At the r²SCAN level, NbRhPd2 [I4/mmm, no. 139] shows a main component Vzz of the EFG tensor at Pd of 3.12 ×10²¹ V/m², a quadrupole asymmetry parameter for palladium of 0.00, an unsigned quadrupole coupling constant (QCC) of Pd of 49.8 MHz and a highest nuclear quadrupole resonance frequency of palladium of 14.9 MHz.
At the r²SCAN level, Nb4NiGe [P4/mcc, no. 124] shows a G-modulus of 106 GPa, a Young's modulus of elasticity of 269 GPa, a Poisson ratio (ν) of 0.27, a crystal density of 8.52 g/cm^3, a bulk modulus under hydrostatic loading of 193 GPa and a universal elastic anisotropy (AU) of 0.03.
At the r²SCAN level, Sc3Ni4P4 [Immm, no. 71] shows an average interband dielectric loss factor ε″ over the 800–2500 nm band of 22.
According to r²SCAN, La2Ni3CuAs4 [P-4m2, no. 115] has an average atomic basin volume of lanthanum from Bader analysis of 20.5 Å³, an average atomic basin volume of nickel from Bader analysis of 13.3 Å³, an average atomic basin volume of copper from Bader analysis of 13.2 Å³ and an average atomic basin volume of arsenic from Bader analysis of 19.7 Å³.